Calculated properties

aqueous [VO(C6H7O7)(OH)(H2O)]⁺, octahedral, singlet, ligand bound by 1 alcohol O and 2 carboxyl O, protonated at carboxyl O ×3; ligand, in any protonation state: citrate
functional: B3LYP-D4/C-PCM with 12 explicit outer waters
mean bond length from V to the ligand's alcohol O: 1.830 Å
average V–O(carboxyl) bond length: 2.208 Å
average V–O distance to the oxo ligands: 1.579 Å
d$_{avg}$(V–OH): 1.769 Å
mean V–O(water) bond distance: 2.000 Å
number of H-bonds donated by the solute to the outer waters: 6